| formula | space group | case | theory | DOS within ~0.2 eV of E_F [states/eV per atom] |
|---|---|---|---|---|
| SrAgSn | P63/mmc | on the lattice of BaAgSn | r2SCAN+SOC | 0.863 |
| Ca3InO | Pm-3m | - | HSE12s+SOC | 0.506 |